{"compound": "Cs2CaCd2Se4", "space_group": "C2/m", "method": "WC", "volume per atom [Å³ per atom]": 31}